Computed values

thermal (plasma-free) ALD of Ir on Ir(111), Ir(acac)(CO)2 + Zn(C2H5)2 chemistry, doses: 10 Pa for 2 s then 100 Pa for 10 s, with 5 s purges, acac: acetylacetonate | a mean-field microkinetic model on r2SCAN+rVV10//rev-vdW-DF2 (worse than guessing on published processes) (remark: this model missed its lab check; the model has no sink for the precursor's carbon, so any that stays limits growth; unlimited, CVD-like growth from an endless supply of gas, off the film's composition, with solid C favoured; the co-reactant alone keeps depositing its own metal; the outcome rests on a by-product's vapour pressure, which is very unsure) | net Ir deposition per ALD cycle at 400 °C 8.0 atoms/nm²